Simulation summary

At the r2SCAN+U level, NaGe2VO6 [C2/c] (at 600 K) shows a median free path (heat carriers) of 8.8 nm, a median speed (heat carriers) of 3.3 km/s and a median lifetime (heat carriers) of 2.5 ps. At the r2SCAN meta-GGA level, the bismuth scandium oxide BiScO4 [P2/c, monoclinic] (300 K) shows a median free path (heat carriers) of 83 nm, a median speed (heat carriers) of 2.8 km/s and a median lifetime (heat carriers) of 24 ps. At the r2SCAN+rVV10 level, α-GeSe (600 K) shows a median free path (heat carriers) of 11 nm, a median speed (heat carriers) of 1.7 km/s and a median lifetime (heat carriers) of 5.9 ps. At the r2SCAN meta-GGA level, L10 FePd [P4/mmm, tetragonal] (600 K) shows a median free path (heat carriers) of 4.1 nm, a median speed (heat carriers) of 2.7 km/s and a median lifetime (heat carriers) of 1.5 ps.